First-principles data

With B3LYP-D4/C-PCM with no outer waters, we obtain for aqueous [Ta(C6H10NO4)(OH)2(H2O)] (distorted pentagonal bipyramidal, singlet, ligand bound by 2 alcohol O, 1 amine N and 1 carboxyl O; ligand, in any protonation state: bicinate) a d(Ta–O, ligand alcohol) of 1.961 Å, a bond length r(Ta–O) to the ligand's carboxyl group of 2.172 Å, a Ta–N coordination bond length for the ligand's amine group of 2.414 Å, a d_min(Ta–OH) of 1.965 Å, a largest Ta–O(hydroxido) bond distance of 1.982 Å and a length of the Ta–O(aqua) bond of 2.290 Å.
With HSE06//r²SCAN+rVV10, we obtain for the removal of one surface atom as AlCl3(g) on AlN(10-10), with one OH on each top Al and one H on each top N, after adsorbing 8.6 HCl per nm² (0.93 nm² cell) (remark: not checked against measurements; a rebuilt layer, which a real surface needn't reach; an upper bound; the starting surface has a lower form) an E_removal (easiest site found, any ligands from the surface) of 2.30 eV.
With r²SCAN+rVV10, we obtain for a single Ag adatom on bare rutile TiO2(110) (adsorbed without reacting with the surface) (remark: this method missed its lab check; depends on the slab's thickness) an energy released on adsorbing a free atom from vacuum (positive if exothermic) of 1.08 eV.
Calculations on interstitial Mn in CuAu-ordered GaAlAs2 in P-4m2 (an ordered alloy) with HSE06 (remark: a lower state may be missing; a further charge may be stable; this method missed its lab check) yield a highest stable defect charge state of 2 e and a lower limit of the stable charge states of 0.00 e.
Calculations on a short-circuited W(110)/ZrO2(001)/W(110) capacitor with a polar Pca2_1 film (monodomain film of 8 cation layers, body-centered cubic tungsten strained to match it, abrupt interfaces, cubic fluorite as the nonpolar reference) with TASK on r²SCAN+rVV10 geometries (remark: the same calculation in r2SCAN+rVV10 missed its lab check; includes any change in the interface's bonding) yield an electron barrier with polarization pointing away from the electrode minus that with it pointing toward the electrode of -0.37 eV.
Calculations on Te on O's site in bixbyite In2O3 in Ia-3 (net spin 1 μB at charge +3 and 0 μB at charge +2, in a metastable form at charge +3) with HISS (remark: it has rearranged away from the named sites; one charge is never the lowest (negative U); one vibration describes it poorly; such values missed their lab check) yield a mean number of phonons emitted (Huang–Rhys factor) on relaxing in charge state +3 from the charge +2 geometry of 58, an effective phonon frequency ħΩ for charge state +3 in the +3/+2 configuration coordinate diagram of 15 meV, a mean number of phonons emitted (Huang–Rhys factor) on relaxing in charge state +2 from the charge +3 geometry of 87, an effective phonon frequency ħΩ for charge state +2 in the +3/+2 configuration coordinate diagram of 12 meV and a PL band width W(0 K) for electron capture by the +3 state of 0.35 eV.
Calculations on C2H5/Rh(111) precovered with hfac at a density of 1.3 nm⁻² (1.57 nm² cell, hfac: hexafluoroacetylacetonate) with rev-vdW-DF2 (remark: this method missed its lab check on clean surfaces; the clean surface's cell may differ in width) yield an E_ads − E_ads(clean surface), positive if weaker of -0.18 eV.
With RPBE, we obtain for P diffusion in bulk Ru (remark: the same calculation in r2SCAN missed its lab check) an energy barrier for migration of the pair formed by P on a Ru site and a Ru vacancy of 1.18 eV and a migration barrier of the P interstitial or interstitialcy of 0.95 eV.
Calculations on Sc on the Hf site neighboring Ta on the Hf site (Sc_Hf–Ta_Hf) in hafnium oxide (HfO2) in No. 29 (charge -1, spin 1/2, about C1 symmetry, nucleus: O with 1 Ta at 2.13 Å and 3 Hf at 2.13 to 2.24 Å, 2.13 Å from the atom with the most spin) with PBEsol on HSE06 geometries (remark: the electron may be partly the host's own) yield an isotropic hyperfine parameter a for ¹⁷O of 1.55 MHz, a ¹⁷O anisotropic HFCC A_aniso (A∥ = A_iso + 2A_aniso) of -3.31 MHz, a nuclear quadrupole coupling constant of ¹⁷O of 0.94 MHz and a spin density integrated over the atom's Voronoi cell of 0.040 electrons.
Calculations on Mg on the B site (Mg_B) in BN in No. 216 (charge 0, spin 1/2, about C3v symmetry, nucleus: B with 4 N at 1.50 to 1.59 Å, 3.23 Å from the atom with the most spin, mean of 6 alike) with DD-PBE0 on HSE06 geometries yield an a_iso(¹¹B) of -1.82 MHz, an A_dip(¹¹B) (A∥ = A_iso + 2A_dip) of 0.37 MHz and a spin density integrated over the atom's Voronoi cell of -0.001 electrons.
Calculations on the elementary step AlH(CH3)2* → AlH(CH3)* + CH3* on θ-CuAl2(001) (Al termination) precovered with 2.2 hexafluoroacetylacetonate (hfac) per nm² (1.83 nm² cell, hfac: hexafluoroacetylacetonate) with harmonic transition-state theory on optB88-vdW//rev-vdW-DF2 (remark: the same calculation in rev-vdW-DF2 missed its lab check on clean surfaces' barriers; counts from the reactant's rearranged layer; the search may have missed a lower arrangement of the layer) yield a log10 of the unblocked reaction probability per gas-surface encounter at 300 °C (no blocking by the layer) of 0.0.
Calculations on Y- and Mo-codoped o-HfO2 (Pca2₁), Y at 6.25% and Mo at 3.12% of the cation sublattice (zero pressure, single Hf29Y2MoO64 SQS realization, uniform (no nucleation or domain walls) switching through the tetragonal phase) with LDA (remark: not checked against measurements) yield a ΔE(reversed − initial), same dopant site occupancy of -6.2 meV per formula unit and a half the switched polarization along c of 56.1 μC/cm2.
With r2SCAN, we obtain for interstitial H near the Al2SiO5/GaN(0001) interface (2.4 Å into the GaN from interface 2, the N face, (000-1), of GaN against Al2SiO5, bonded to 1 Ga + 1 N at charge +1, bonded to 2 Ga at charge -1) (remark: one site in one model; one charge is only metastable; the same calculation in HSE06 missed its lab check) a thermodynamic charge-state transition energy (+1/0) from the valence band top of GaN of 3.86 eV and a thermodynamic charge-state transition energy (+1/-1) from the valence band top of GaN of 2.60 eV.
With HSE06 ΔSCF on r²SCAN+rVV10 geometries, we obtain for a C atom (in C12H31AlN3; bonded to 3 H and C; 1.6 Å above the adsorbate-free surface's top heavy atom; one of 3 alike) of reacted Al(NEt2)3 (turned into C12H31AlN3 (with H from the slab, on O)) on (101) surface of α-cristobalite SiO2 with a single-silanol density of 4.9 nm⁻² (θ = 0.61 nm⁻²) (remark: not checked against measurements; other products may be lower) a core-level C 1s binding-energy shift (relative to C bonded to 3 H and C in gaseous Al(NEt2)3) of -0.09 eV.
Calculations on the band of the bend of NH bonded to two Si (the higher in wavenumber of 2 such; one mode per cell) at the reacting site after the step Ru(dmbd)(CO)3 → Ru(dmbd)(CO)2* + CO (dmbd = 2,3-dimethylbutadiene) on (0001) surface of β-Si3N4 bearing 6.0 NH2 and 6.0 NH per square nanometer (cell area 1.5 nm²) with PBEsol (remark: not checked against measurements; the product may have lower forms) yield an IR intensity per cell with the field normal to the surface of 10 km/mol.
With PBEsol ΔSCF on r²SCAN+rVV10 geometries, we obtain for an N atom (bonded to 2 C and Hf) of intact adsorbed HfCp(NMe2)3 on clean NiSi(010) (Pnma setting, b the shortest axis) (θ = 0.44 nm⁻²) (remark: its lab check passed, but had no case like this; the thin slab distorts; the surface is metastable, as it has a lower form) a N 1s core-level binding energy relative to EF (calibrated against one experimental peak) of 398.28 eV.
Calculations on interstitial O next to interstitial O in cubic Y2O3 in Ia-3 (charge -1, spin 1/2, about C1 symmetry, nucleus: O with 4 Y at 2.22 to 2.29 Å, 2.78 Å from the atom with the most spin) with r²SCAN on HSE06 geometries (remark: this charge is never the stable one) yield a nuclear quadrupole coupling constant of ¹⁷O of -0.80 MHz and a spin density integrated over the atom's Voronoi cell of 0.035 electrons.
With r2SCAN, we obtain for a Ga atom (with a share of the trapped electrons; neighbours O at 1.86, 1.94, 1.98 and 2.26 Å; nearest metal Ga at 2.53 Å; 1.81 Å from the defect) at an O vacancy with one H 3.0 Å away (charge -1; as H on metal; the missing O was bonded to 3 Ga; the metals nearest to the vacant site are Ga at 1.5 Å, Ga at 1.8 Å, Ga at 2.3 Å, Ga at 3.2 Å and Ga at 3.5 Å) in amorphous form of Ga2O3 (remark: not checked against measurements; a learned potential made the glass; metals trap two of the electrons; without the cell's charged background, about 0.2 eV higher per unit of positive charge; with the core hole its sign may differ) a Ga 1s binding energy shift in the initial-state approximation, relative to the Ga mean in the pristine film of 0.16 eV and an initial-state Ga 1s core-level binding energy shift relative to the same atom in the defect-free structure of -0.10 eV.
With PBEsol ΔSCF on r²SCAN geometries, we obtain for C on the O site neighboring Mg on the Hf site (C_O–Mg_Hf) in hafnium zirconium oxide (HfZrO4) in No. 7 (polar orthorhombic phase, Hf and Zr in alternate (001) planes, charge -2, on the O site with 2 Hf at 2.04 to 2.14 Å and 1 Zr at 2.17 Å, atom: C with 1 O at 1.53 Å, 2 Zr at 2.13 to 2.47 Å, 1 Hf at 2.18 Å and 1 Mg at 2.21 Å, part of the defect) (remark: such values missed their lab check) a ΔEB(C 1s) relative to C_O (q = -2) of 2.03 eV.
Calculations on a 5-atom Co cluster on bare CoSi2(111), ending in a Si-Co-Si trilayer (most stable configuration found, no reaction with the surface) with r²SCAN+rVV10 (remark: this method missed its lab check; the flat form isn't level) yield an average adatom–adatom binding energy per atom of the cluster, isolated-adatom reference (positive = attractive) of -0.76 eV, an energy to remove one atom from the cluster as an isolated adatom of -1.73 eV, a binding energy per atom relative to free atoms (positive = bound) of 4.76 eV and a binding energy relative to separate adsorbed clusters of 3 and 2 atoms (positive if bound) of -0.40 eV.
Calculations on the etch step (*Ge)GeH2Cl → *GeCl + GeH2(g) (GeH2 leaving) on H/Ge(111) at a coverage of one H on every top-layer Ge atom (1.25 nm² surface cell) with RPBE//r²SCAN+rVV10 (remark: r2SCAN+rVV10 missed its lab check on desorption) yield a rxn energy (to sep. products) of 1.64 eV.
Calculations on C at an interstitial site neighboring a missing Ni atom (C_i–v_Ni) in intermetallic Al3Ni in No. 62 with r2SCAN (remark: a host atom left its site as it relaxed; another form has nearly the same energy) yield a relaxation volume in a 192-site supercell of 0.5 Å^3, a separation between the defect atom and its nearest Al neighbour of 1.97 Å and a distance from the C defect atom to the center of the vacant site of 1.84 Å.
Calculations on substitutional Bi neighboring substitutional C (Bi_Si–C_Si) in Si-I (total magnetic moment 0 μB for q = +1 and 1 μB for q = 0) with HISS (remark: from an extrapolated curve; such values missed their lab check) yield a reorganization energy in charge state 0, from the optimized geometry of charge state +1 of 0.29 eV and a mean number of phonons emitted (Huang–Rhys factor) on relaxing in charge state 0 from the charge +1 geometry of 12.
With r²SCAN+rVV10 + transition-state theory with a kT/h prefactor, we obtain for a C dangling bond (backed by three Si) near the interface of SiO2 on the polar faces of 4H-SiC (0.8 Å into the 4H-SiC from interface 2, the C face, (000-1), of 4H-SiC against SiO2, total charge 0, reaction: C-H + HF → C-F + H2) (remark: one path at one site in one model; an end point may not be fully relaxed; not checked against measurements) a log10 kf (kf in s⁻¹, ZPE-corrected) at 125 °C of -47.9, a log10 kf (kf in s⁻¹, ZPE-corrected) at 400 °C of -22.8, a zero-point-corrected log10 of the reverse reaction rate in s⁻¹ at 125 °C of -23.9 and a zero-point-corrected log10 of the reverse reaction rate in s⁻¹ at 400 °C of -8.7.